We ran r²SCAN on Ca$_{2}$HfTiP$_{4}$ (P2/m) and found that its Ti quadrupolar coupling constant C$_{Q}$ (absolute value) is 7.12 MHz and its highest pure quadrupole resonance frequency of titanium is 1.52 MHz.